Simulation summary

## gaseous IrH2Cl⁺, cation of: chlorodihydridoiridium
ωB97M-V//ωB97X-D3(BJ) results
spin multiplicity of the ground state: 2